First-principles data

Q: What does HSE06 ΔSCF on r²SCAN geometries give for an O atom (neighbours Zn at 1.82 Å (which has 3 O), Zn at 1.93 Å (4 O), Zn at 1.95 Å (5 O); 3.61 Å from the defect) at an O vacancy (charge +2; the missing O was bonded to 2 Ga and 2 Zn; nearest metals Zn at 2.1 Å, Ga at 2.5 Å, Ga at 2.6 Å, Ga at 2.6 Å and Zn at 2.7 Å) in amorphous Ga-Zn oxide (Ga:Zn = 1:2) (remark: not checked against measurements; a learned potential made the glass; without the cell's charged background, about 0.2 eV higher per unit of positive charge)?
A: The XPS chemical shift ΔEb of the O 1s level relative to its mean in the defect-free film is -1.02 eV.

Q: What does r²SCAN ΔSCF give for an O atom (neighbours Zn at 1.96 Å (which has 4 O), Ga at 2.04 Å (5 O), In at 2.11 Å (6 O), Zn at 2.24 Å (5 O); 3.94 Å from the defect) at an O vacancy holding two H (charge 0; as two H on metals; the missing O was bonded to 2 In and 1 Zn; nearest metals Zn at 2.0 Å, In at 2.1 Å, Zn at 2.9 Å, In at 3.1 Å and Zn at 3.4 Å) in amorphous In-Ga-Zn-O (In:Ga:Zn = 2:1:2) (remark: not checked against measurements; a learned potential made the glass; includes a lasting rearrangement of the glass)?
A: The XPS chemical shift ΔEb of the O 1s level relative to its mean in the defect-free film is -0.37 eV.

Q: What does r²SCAN ΔSCF on HSE06 geometries give for an O atom (bonded to 2 Si at 1.69 to 1.70 Å, 1 Hf at 2.52 Å and 1 Zr at 2.79 Å; 2.8 Å from the defect's centre; 0.4 Å into the amorphous SiO2 from the interface) at an O vacancy with added Cl (charge +1; 0.1 Å into the amorphous SiO2 from the interface) in a stack of (100)-oriented orthorhombic Hf0.5Zr0.5O2 on amorphous SiO2 (remark: atoms' shifts narrowly missed their lab check; one small model of the interface; the alloy is an ordered stand-in)?
A: The O 1s BE shift vs. the same atom without the defect is -0.16 eV.

Q: What does PBEsol ΔSCF on r²SCAN+rVV10 geometries give for an O atom (in HO2; bonded to H and O, and to La of the surface; donating an H bond to O) of the adsorbed product of the step OH* + H2O2 → OOH* + H2O on hydroxylated hexagonal La2O3(0001), with 10.0 OH per nm² (coverage 0.83 per nm²) (remark: not checked against measurements; one of several forms of this termination; the surface is metastable, as it has a lower form; the product may have lower forms; a little less sure, as it converged slowly)?
A: The O 1s core-electron binding energy shift (ΔCEBE) from the O with bonded neighbours H and O in H2O2 vapour is -4.45 eV.

Q: What does r²SCAN ΔSCF give for an O atom (neighbours Ga at 1.82 Å (which has 4 O), Ga at 1.84 Å (5 O), Ga at 2.34 Å (4 O); 2.8 Å from the defect) at an O vacancy (charge 0; the missing O was bonded to 3 Ga; nearest metals Ga at 1.7 Å, Ga at 1.7 Å, Ga at 2.1 Å, Ga at 3.1 Å and Ga at 3.2 Å) in a-Ga2O3 (remark: not checked against measurements; a learned potential made the glass)?
A: The XPS chemical shift ΔEb of the O 1s level relative to its mean in the defect-free film is -0.82 eV.

Q: What does r²SCAN ΔSCF on HSE06 geometries give for an O atom (bonded to 1 Si at 1.53 Å; 0.0 Å from the defect's centre; 5.5 Å into the amorphous SiO2 from the interface) at an O dangling bond (backed by one Si) (charge -1; 5.5 Å into the amorphous SiO2 from the interface) in a stack of SiO2 on Si0.5Ge0.5(001) pseudomorphic to Si (remark: atoms' shifts narrowly missed their lab check; one small model of the interface; the alloy is an ordered stand-in)?
A: The ΔBE(O 1s) vs. the interior mean of defect-free amorphous SiO2 is -5.36 eV.

Q: What does HSE06 ΔSCF give for an O atom (bonded to 3 Hf at 2.03 to 2.07 Å; 2.4 Å from the defect's centre; 1.9 Å into the amorphous HfO2 from the interface) at an O vacancy (charge 0; 1.8 Å into the amorphous HfO2 from the interface) in a stack of non-crystalline HfO2 layer over a non-crystalline InGaZnO4 underlayer (remark: atoms' shifts narrowly missed their lab check; one small model of the interface; this charge may be bound only by the small cell)?
A: The O 1s BE shift vs. the same atom without the defect is 0.09 eV.

Q: What does PBEsol ΔSCF on HSE06 geometries give for an O atom (bonded to 2 Al at 1.73 to 1.75 Å with an angle of 98°; 1.6 Å from the defect's centre; 2.7 Å into the amorphous Al2O3 from the interface) at an O vacancy (charge +2; 1.2 Å into the amorphous Al2O3 from the interface) in a stack of non-crystalline Al2O3 layer over a non-crystalline InGa3Zn2O8 underlayer (remark: atoms' shifts narrowly missed their lab check; one small model of the interface; includes a wider rearrangement of the stack; atoms move off their sites)?
A: The O 1s BE shift vs. the same atom without the defect is 0.62 eV, the O 1s ΔBE, initial-state part (with defect minus without, same atom) is 0.53 eV and the final-state (screening) contribution to the O 1s binding energy shift relative to the same atom in the defect-free structure is 0.09 eV.

Q: What does LAK ΔSCF on r²SCAN geometries give for an O atom (neighbours Zn at 1.92 Å (which has 4 O), Zn at 1.93 Å (4 O), In at 2.08 Å (5 O); 2.77 Å from the defect) at an O vacancy holding one H (charge -1; as H on metal; the missing O was bonded to 3 In and 1 Zn; nearest metals In at 2.0 Å, In at 2.1 Å, Zn at 2.4 Å, Zn at 3.2 Å and Zn at 3.2 Å) in amorphous In-Ga-Zn-O (In:Ga:Zn = 2:1:3) (remark: not checked against measurements; a learned potential made the glass; it may ionize in a larger cell; metals trap two of the electrons, and in HSE06 such forms are almost never as stable as charge +1; includes a lasting rearrangement of the glass; without the cell's charged background, about 0.2 eV higher per unit of positive charge)?
A: The XPS chemical shift ΔEb of the O 1s level relative to its mean in the defect-free film is -1.14 eV.

Q: What does HSE06 ΔSCF on HSE06+D3(BJ) geometries give for an O atom (bonded to 3 Hf at 2.04 to 2.23 Å; 4.4 Å from the defect's centre; 6.6 Å into the amorphous HfO2 from the interface) at an O vacancy (charge +2; 5.2 Å into the amorphous HfO2 from the interface) in a stack of amorphous HfO2 on monolayer WS2 (remark: atoms' shifts narrowly missed their lab check; one small model of the interface; includes a wider rearrangement of the stack)?
A: The ΔBE(O 1s) vs. the interior mean of defect-free amorphous HfO2 is 0.34 eV.

Task: estimate the PBEsol ΔSCF on r²SCAN+rVV10 geometries result for an O atom (bonded to C) of intact adsorbed CO on bare anatase TiO2(101) (coverage 0.86 per nm²) (remark: not checked against measurements; less sure, as electrons probably drifted into a level that the hole pulls down).
Answer: O 1s XPS chemical shift referenced to the O atom bonded to C in the free CO molecule -1.62 eV

Q: What does HSE06 ΔSCF on r²SCAN geometries give for the Zn-Y pair (Zn_Al–Y_Al) in corundum (alumina) (charge -1, atom: O with 2 Al at 1.75 to 1.83 Å, 1 Y at 2.04 Å and 1 Zn at 2.18 Å, 2.0 Å from the defect) (remark: such values missed their lab check)?
A: The O 1s BE shift vs. pristine crystal is -1.33 eV.

Q: What does r²SCAN ΔSCF on HSE06 geometries give for an O atom (bonded to 2 Al at 1.85 to 1.93 Å and 2 Ga at 2.09 to 2.23 Å; 2.7 Å from the defect's centre; 1.2 Å into the amorphous Al2O3 from the interface) at interstitial H (charge +1; 0.1 Å into the amorphous Al2O3 from the interface) in a stack of amorphous Al2O3 film on a β-Ga2O3(-201) substrate (remark: atoms' shifts narrowly missed their lab check; one small model of the interface; the glass has partly ordered)?
A: The O 1s BE shift vs. the same atom without the defect is 0.67 eV.

Q: What does HSE06 ΔSCF on r²SCAN+rVV10 geometries give for an O atom (in Cl3HMoO2; bonded to O and Mo) of the adsorbed product of the step O-MoCl4* + H2O2 → O-MoCl3(OOH)* + HCl (earlier: MoCl5 binds at O-H and loses Cl as HCl) on (101)-oriented α-cristobalite SiO2 with a single-silanol surface concentration of 4.9 × 10¹⁴ cm⁻² (coverage 0.61 per nm²) (remark: not checked against measurements; the product may have lower forms; less sure, as electrons probably drifted into a level that the hole pulls down)?
A: The O 1s core-electron binding energy shift (ΔCEBE) from the O with bonded neighbours H and O in H2O2 vapour is -1.58 eV.

Task: estimate the HSE06 ΔSCF on r²SCAN geometries result for an O atom (neighbours Zn at 1.94 Å (which has 4 O), Zn at 2.03 Å (4 O), Zn at 2.03 Å (4 O), Zn at 2.06 Å (3 O); 2.98 Å from the defect) at interstitial H (charge -1; as H on metal; nearest metals Zn at 1.7 Å, Zn at 1.8 Å, Zn at 2.3 Å, Zn at 2.4 Å and Zn at 2.7 Å) in gallium zinc oxide (amorphous, 1 Ga per 1 Zn) (remark: not checked against measurements; a learned potential made the glass; usually not the lowest form at this charge; includes a lasting rearrangement of the glass; without the cell's charged background, about 0.2 eV higher per unit of positive charge).
Answer: XPS chemical shift ΔEb of the O 1s level relative to its mean in the defect-free film -0.54 eV

Q: What does r²SCAN ΔSCF on HSE06 geometries give for an O atom (bonded to 2 Si at 1.61 to 1.62 Å with an angle of 153°; 2.5 Å from the defect's centre; 4.9 Å into the amorphous SiO2 from the other interface) at an O vacancy (charge 0; 5.5 Å into the amorphous SiO2 from the interface) in a stack of SiO2 on (110) silicon (remark: atoms' shifts narrowly missed their lab check; one small model of the interface)?
A: The ΔBE(O 1s) vs. the interior mean of defect-free amorphous SiO2 is -0.10 eV.

Q: What does PBEsol ΔSCF on HSE06 geometries give for an O atom (bonded to 1 H at 0.96 Å and 2 In at 2.10 to 2.19 Å; bonded to the added H; 4.0 Å into the amorphous InGaZnO4 from the interface) at an O vacancy with added 2 H (charge +4; 6.0 Å into the amorphous InGaZnO4 from the interface) in a stack of non-crystalline SiO2 layer over a non-crystalline InGaZnO4 underlayer (remark: atoms' shifts narrowly missed their lab check; one small model of the interface; includes a wider rearrangement of the stack; an unsure alignment; the passivant doesn't stay bonded at the defect)?
A: The ΔBE(O 1s) vs. the interior mean of defect-free amorphous InGaZnO4 is 1.77 eV, the O 1s ΔBE (initial-state part, ref. mean BE inside a-InGaZnO4 without the defect) is 1.09 eV and the final-state contribution to the O 1s core-level shift relative to the mean line inside defect-free amorphous InGaZnO4 is 0.68 eV.

Task: estimate the PBEsol ΔSCF on HSE06 geometries result for an O atom (bonded to 4 Al at 1.88 to 2.17 Å; 2.4 Å from the defect's centre; 3.2 Å into the amorphous Al2O3 from the interface at the N face (000-1) of Al0.25Ga0.75N) at an O vacancy (charge 0; 1.7 Å into the amorphous Al2O3 from the interface at the N face (000-1) of Al0.25Ga0.75N) in a stack of (0001) Al0.25Ga0.75N capped with Al2O3 (remark: atoms' shifts narrowly missed their lab check; one small model of the interface; the glass has partly ordered; atoms move off their sites; a bond of the stack has broken).
Answer: ΔBE(O 1s) vs. the interior mean of defect-free amorphous Al2O3 1.27 eV, O 1s ΔBE (initial-state part, ref. mean BE inside a-Al2O3 without the defect) 1.49 eV and final-state contribution to the O 1s core-level shift relative to the mean line inside defect-free amorphous Al2O3 -0.22 eV

Q: What does HSE06 ΔSCF on r²SCAN geometries give for the O atom (of those within 4 Å) whose 1s level changes most at an O vacancy holding one H (charge +1) in amorphous In-Zn oxide (In:Zn = 1:1) (remark: not checked against measurements; a learned potential made the glass; without the cell's charged background, about 0.2 eV higher per unit of positive charge; some sites aren't minima in HSE06; some sites include a lasting rearrangement of the glass)?
A: The avg. ΔBE(O 1s) (21 sites, vs. mean O BE of the defect-free film) is 0.08 eV, the lowest of 21 site-resolved oxygen 1s binding-energy shifts, with the oxygen mean in the defect-free film taken as zero is -0.46 eV, the O 1s chemical shift with respect to the average O 1s binding energy in the defect-free film, highest of 21 sites is 0.39 eV, the O 1s core-level binding energy shift relative to the O average in the defect-free film, averaged over the 7 sites bonded to 2 In and 2 Zn is 0.06 eV, the O 1s core-level binding energy shift relative to the O average in the defect-free film, averaged over the 7 sites bonded to 3 In and 1 Zn is 0.23 eV and the O 1s core-level binding energy shift relative to the O average in the defect-free film, averaged over the 3 sites bonded to 1 In and 3 Zn is 0.14 eV.

Task: estimate the HSE06 ΔSCF on r²SCAN geometries result for an O atom (of a hydroxyl; neighbours In at 2.11 Å (which has 6 O), In at 2.14 Å (6 O), In at 2.35 Å (6 O); H at 0.975 Å; 0.97 Å from the defect) at interstitial H (charge -1; as a hydroxyl; nearest metals In at 2.4 Å, In at 2.5 Å, In at 2.5 Å, In at 2.6 Å and Ga at 3.0 Å) in indium gallium oxide (amorphous, 2 In per 1 Ga) (remark: a learned potential made the glass; metals trap two of the electrons, and in HSE06 such forms are almost never as stable as charge +1; includes a lasting rearrangement of the glass; without the cell's charged background, about 0.2 eV higher per unit of positive charge).
Answer: XPS chemical shift ΔEb of the O 1s level relative to its mean in the defect-free film 1.34 eV

Task: estimate the HSE06 ΔSCF on r²SCAN geometries result for an O atom (neighbours Ga at 1.86 Å (which has 4 O), Zn at 1.96 Å (4 O), Ga at 2.02 Å (5 O), In at 2.46 Å (5 O); 2.75 Å from the defect) at an O vacancy holding one H (charge -1; as H on metal; the missing O was bonded to 1 In and 2 Ga; nearest metals Ga at 1.9 Å, In at 2.0 Å, Ga at 2.5 Å, Zn at 2.7 Å and In at 3.1 Å) in amorphous In-Ga-Zn-O (In:Ga:Zn = 1:2:1) (remark: not checked against measurements; a learned potential made the glass; metals trap two of the electrons, and in HSE06 such forms are almost never as stable as charge +1; includes a lasting rearrangement of the glass; without the cell's charged background, about 0.2 eV higher per unit of positive charge).
Answer: XPS chemical shift ΔEb of the O 1s level relative to its mean in the defect-free film 0.07 eV

Q: What does PBEsol ΔSCF on r²SCAN geometries give for the Ti-Ga pair (Ti_Hf–Ga_Hf) in HfZrO4 (HZO) (space group Pc, #7) (polar orthorhombic phase, Hf and Zr in alternate (001) planes, charge -1, atom: O with 1 Ti at 1.80 Å, 1 Zr at 2.19 Å and 1 Ga at 2.35 Å, 1.8 Å from the defect) (remark: such values missed their lab check)?
A: The O 1s core-level shift relative to the same site in the perfect crystal is -0.29 eV and the O 1s core-level binding energy shift relative to the average over O sites in the perfect crystal is -0.52 eV.

Task: estimate the PBEsol ΔSCF on HSE06 geometries result for an O atom (bonded to 1 H at 0.97 Å and 1 Ga at 1.88 Å with an angle of 107°; bonded to the added H; 6.2 Å into the amorphous InGa3Zn2O8 from the interface) at an O vacancy with added 2 H (charge +4; 6.2 Å into the amorphous InGa3Zn2O8 from the interface) in a stack of non-crystalline HfO2 layer over a non-crystalline InGa3Zn2O8 underlayer (remark: atoms' shifts narrowly missed their lab check; one small model of the interface; includes a wider rearrangement of the stack; atoms move off their sites; the passivant doesn't stay bonded at the defect).
Answer: O 1s BE shift vs. the same atom without the defect 1.26 eV, O 1s ΔBE, initial-state part (with defect minus without, same atom) 0.73 eV and final-state (screening) contribution to the O 1s binding energy shift relative to the same atom in the defect-free structure 0.53 eV

Q: What does HSE06 ΔSCF give for an O atom (bonded to 2 Al at 1.77 to 1.87 Å and 1 In at 2.16 Å; 2.4 Å from the defect's centre; 0.6 Å into the amorphous Al2O3 from the interface) at an O vacancy (charge 0; 0.4 Å into the amorphous Al2O3 from the interface) in a stack of non-crystalline Al2O3 layer over a non-crystalline In3GaZn2O8 underlayer (remark: atoms' shifts narrowly missed their lab check; one small model of the interface)?
A: The O 1s BE shift vs. the same atom without the defect is -0.05 eV.